Crystal & Space group & System & Theory & Remark & ²⁹Si a$_{iso}$ [MHz] & Axial component b of the ²⁹Si hyperfine tensor (A∥ = a + 2b) [MHz] \\
\hline
diamond cubic Si & Fd-3m & interstitial Si, charge -1, spin 1/2, about C2v symmetry, nucleus: Si with 4 Si at 2.29 to 2.46 Å, part of the defect and with the most spin, mean of 2 alike & r²SCAN on HSE06 geometries & probably depends on the cell's size; sensitive to the k-mesh; the isotropic part lacks core polarization & -26.4 & -16.8 \\